r²SCAN run on Co at the coincidence interface of Ru(0001) with Ti(0001), most stable site, one solute atom per 1.01 nm², matched at 16:13 surface cells, rotated by 13.9°, Ti strained by 2.2% and 2.2% (remark: an idealized interface, with no sites tried inside the Ti) finished: shortest Co–Ti interatomic distance involving the solute = 2.20 angstrom, shortest Co–Ru interatomic distance involving the solute = 2.46 angstrom, magnetic moment of the Co solute (Hirshfeld) = 0.77 Bohr magnetons, volume of the Voronoi polyhedron around the Co solute = 12.3 Å^3
r²SCAN run on cobalt at the coincidence-lattice interface of molybdenum (110) with the titanium-terminated (111) face of TiN, most stable site, one solute atom per 0.98 nm², matched at 14:13 surface cells, rotated by 0.8°, TiN strained by 0.2% and -2.7% (remark: an idealized interface, with no sites tried inside the TiN) finished: shortest Co–Ti interatomic distance involving the solute = 2.66 angstrom, shortest Co–Mo interatomic distance involving the solute = 2.67 angstrom, shortest Co–N interatomic distance involving the solute = 3.55 angstrom, Co solute charge from Bader analysis = -0.55 e, magnetic moment of the Co solute (Hirshfeld) = 1.81 Bohr magnetons, volume of the Voronoi polyhedron around the Co solute = 15.8 Å^3